{"compound": "Sr₂TiZrO₆", "space_group": "No. 123", "method": "GGA-PBEsol", "remark": "doubtful", "me* [m₀]": 0.58}
{"compound": "delta3-MoN", "system": "started as P63mc", "method": "PW91", "density of electronic states g(E) within roughly 0.4 eV on either side of the Fermi level [states/eV per atom]": 0.401}